DFT results

HfVF6 in Fm-3m was studied in PBEsol (remark: without LO-TO splitting), where its highest zone-center phonon equals 624 cm⁻¹.
the V-W compound VW in #227 was studied in r2SCAN, where its electron-phonon coupling constant λ equals 0.471 and its electrons' mean free path at 300 K equals 7.707 nm.
Within r2SCAN, the Co-Rh compound Co₄Rh in #87 (-1% biaxial strain in the (001) plane) is found to have a magnetic moment of 1.71 μB per atom.
Within PBEsol+SOC, BaY2Se3 in P-3m1 is found to have a density of states within about 0.2 eV of the Fermi level of 0.413 states/eV per atom.
the sodium silver chloride Na₂AgCl₃ in #139 was studied in mBEEF, where its volume equals 22.1 Å³ per atom.
the sodium lithium tin oxide Na₂Li₂SnO₄ in #12 (+3% uniaxial strain along [100]) was studied in r2SCAN, where its volume equals 12.0 Å³ per atom.
the aluminum nitride AlN in #225 (+1.6% uniaxial strain along [111]) was studied in HSE06, where its calculated band gap equals 5.84 eV. Experiment gives unstrained AlN (2H, P63mc) a band gap of 6.2 eV (300 K).
Within HISS, Cd₂Sn₂As₂BiSb in #5 (at 0.5 GPa) is found to have a calculated band gap of 0.25 eV.